Calculated properties

[ωB97M-V//ωB97X-D3(BJ)] gas-phase ion-pair formation e⁻ + IrMe(CO)2 → IrMe(CO)⁻ + CO⁺ + e⁻ (remark: not checked against measurements): thermochemical threshold energy at 0 K = 13.94 eV
[PBE0-D3(BJ)] gaseous Al(NMe2)3: Al-N distance (centre to ligand) = 1.777 Å, intrinsic atomic orbital charge on the central Al = 1.19 e, Bader charge on the central Al = 2.43 e
[r²SCAN on HSE06 geometries] hexagonal GaN, missing gallium atom neighboring a missing nitrogen atom, charge +3, spin 3/2, about Cs symmetry, nucleus: Ga with 4 N at 1.94 to 1.95 Å, 3.51 Å from the atom with the most spin, mean of 2 alike (remark: a state with opposed spins is lower; the ground state is unsure): net spin on the atom (in its Voronoi cell) = -0.002 electrons
[rev-vdW-DF2] Ru–Cl bond cleavage in adsorbed RuCl on Ru(0001), leaving Ru* and Cl*: Ru-Cl distance in the transition state (breaking bond) = 2.69 Å, magnitude of the transition state's imaginary frequency (rigid slab) = 46 cm-1, net Bader charge on the adsorbate in the transition state = -0.40 e, zero-point correction to the forward barrier = -0.01 eV
[r²SCAN + SOC] Rh3 Sn5 Y2 in Cmc2_1, orthorhombic, r²SCAN meta-GGA geometry, axes labelled b, c, a from longest to shortest: ballistic conductance per area (across the (001) plane) = 0.208 ×10¹⁵ S/m², ballistic conductance per area (across the (100) plane) = 0.519 ×10¹⁵ S/m², ballistic conductance per area (across the (010) plane) = 0.125 ×10¹⁵ S/m², ballistic conductance per area (across the (110) plane) = 0.513 ×10¹⁵ S/m², ballistic conductance per area (across the (101) plane) = 0.468 ×10¹⁵ S/m², ballistic conductance per area (across the (011) plane) = 0.205 ×10¹⁵ S/m²
[GGA-PBEsol] TiO2 (anatase, 8 f.u. cell, 4 Zr in place of Ti), single quasirandom P21 supercell at zero stress, a ≤ b along the ideal anatase axes, single-domain state at 0 K with strain held fixed (remark: the same calculation in r2SCAN+rVV10 missed its lab check; functionals disagree on how polar it is; the cell is polar, so this may be a frozen ferroelectric's response): mean static permittivity = 39.2, static permittivity along a = 46.3, static permittivity along b = 46.3, static permittivity along c = 25.0
[HSE06] diamond cubic Si in Fd-3m, Ge on Si's site next to Zn on Si's site, charge +1, spin 3/2, about C3v symmetry, nucleus: Si with 4 Si at 2.36 Å, 6.01 Å from the atom with the most spin, mean of 3 alike (remark: the ground state is unsure; probably depends on the cell's size; sensitive to the k-mesh): net spin on the atom (in its Voronoi cell) = 0.035 electrons, net s spin on the atom (in its PAW sphere) = 0.001 electrons, net p spin on the atom (in its PAW sphere) = 0.015 electrons, net d spin on the atom (in its PAW sphere) = 0.001 electrons
[r²SCAN+rVV10] unsupported (010) nanosheet comprising 7 cationic layers of m-HfO2 (P21/c), no adsorbates (remark: not checked against measurements): effective coordination number in cation layer 1 (counted from the surface, mean of both faces) = 5.3, effective coordination number in cation layer 2 (counted from the surface, mean of both faces) = 6.5, effective coordination number in cation layer 3 (counted from the surface, mean of both faces) = 6.6, effective coordination number in cation layer 4 (counted from the surface, mean of both faces) = 6.8